{"compound": "Cs2NaSbBr6", "space_group": "Fm-3m, cubic", "system": "121Sb Mössbauer resonance", "method": "r²SCAN+rVV10", "Sb isomer shift relative to InSb [mm/s]": -9.98, "Sb quadrupole coupling constant [mm/s]": 0.00}
{"compound": "Mo2IrB2", "space_group": "Pnnm, orthorhombic", "method": "r²SCAN", "lightness (L*)": 83, "CIELAB a* (+ red, − green)": 0.00, "CIELAB b* (+ yellow, − blue)": 7, "chroma C*": 7}
{"compound": "SrSc2In3", "space_group": "P4/mmm, tetragonal", "method": "r²SCAN", "mean Bader effective charge QB of Sr [e]": 1.24, "mean Bader effective charge QB of Sc [e]": 1.36, "mean Bader effective charge QB of In [e]": -1.32}
{"compound": "CuS2", "space_group": "R-3m, rhombohedral", "method": "r²SCAN", "real part of the dielectric function at 633 nm": -3.3, "imaginary part of the relative permittivity at 633 nm": 3.0}